Computed values

| Formula | Symmetry | Functional | Interband ε2 averaged over 800–2500 nm |
|---|---|---|---|
| AuAsTe | Ima2 | r2SCAN+rVV10 | 23 |
| Pd8PtSb2 | Immm | r2SCAN | 44 |
| Ac2Al4Au3Ge | P-4m2 | r2SCAN | 36 |
| Pd2GeSi | Pmn21 | r2SCAN | 25 |
| Ba2GaInN | P21/m | r2SCAN+rVV10 | 6.5 |
| Ge2NbTi2 | P4/mbm | r2SCAN | 34 |
| C5Nb5Zr | C2/m | r2SCAN | 33 |
| Sc4SiAsS2 | P2/m | r2SCAN | 6.8 |